DFT results

* Ca2PdInO6 [P2_1/c, No. 14]: r²SCAN shear modulus 61.5 GPa, Young's modulus 163 GPa, Poisson ratio 0.32, density 5.42 g/cm³, hydrostatic bulk modulus 154 GPa, universal anisotropy index 0.12
* Fr5OsO6 [C2/m]: r²SCAN mean Bader basin volume (Fr) 36.3 Å³, mean Bader basin volume (Os) 9.8 Å³, mean Bader basin volume (O) 15.1 Å³
* MgGa3 [Pmm2]: r²SCAN unscreened plasma energy of free electrons 9.86 eV, least unscreened plasma energy over polarisations 8.76 eV, lowest plasmon 13.43 eV, plasmonic quality −ε1/ε2 at 633 nm 2.0, sunlight absorbed by an opaque piece 11 %, daylight through a 10 nm film 10 %
* LaFeWO6 [Pc]: r2SCAN+U formation energy -2.52 eV/atom
* monoclinic K3NaCr2O8: r²SCAN distance to the next valence band 0.00 eV
* Pt2AuSn6 [P-31m]: r²SCAN theoretical band gap with spin-orbit coupling 0.00 eV
* TaCu5Zn4 [P4/mmm]: r²SCAN mean Bader charge (Ta) 0.80 e, mean Bader charge (Cu) -0.29 e, mean Bader charge (Zn) 0.16 e
* Mo2FePt [P4/mmm, No. 123]: r²SCAN interband ε2 (3 eV) 26, interband ε2 (5 eV) 11